First-principles data

rev-vdW-DF2//r²SCAN+rVV10 predicts that the reaction Y* + 3 F* + Sn(acac)2(g) → Y vacancy + YF2(acac)(g) + SnF(acac)(g) at a top Y atom (originally bonded to 8 F) on YF3(010) (1.66 nm² cell) (remark: r2SCAN+rVV10 missed its lab check on which materials etch) has a ΔE_rxn per atom removed (overall reaction) of 4.59 eV.
optB88-vdW//rev-vdW-DF2 predicts that the elementary step *CoCl₂ + *Si(CH₃)₃ → *CoCl + *SiCl(CH₃)₃ on the Co(0001) surface (remark: the same calculation in rev-vdW-DF2 missed its lab check; the saddle is only one stage's, and another may be higher; DFT didn't follow the whole path) has an E_TS − E_IS, with the reactants adsorbed separately as the initial state of 1.42 eV.
r²SCAN + a Boltzmann size-effect model gives Li2AgIn in F-43m ((111) top surface, current along [10-1], single crystal with fully diffuse surfaces) (remark: not checked against measurements; its bulk resistivity comes from a calculation that missed its lab check) a resistivity of a 5 nm wide square wire at 295 K of 28.2 μΩ·cm, a resistivity of a 10 nm wide square wire at 295 K of 17.8 μΩ·cm and a resistivity of a 20 nm wide square wire at 295 K of 12.6 μΩ·cm.
r²SCAN+rVV10 gives a vacuum-separated ZrO₂ (101) slab containing 8 cation planes and constructed from the non-centrosymmetric orthorhombic structure (space group Pca2_1) (polar axis along c, 1×2 cell, F⁻ adsorption on the positive face and F-for-O substitution on the negative face, 3 of each per 74 Å² cell) (remark: not checked against measurements) a d_7,8 (cation layers numbered from the P+ surface) of 1.686 Å.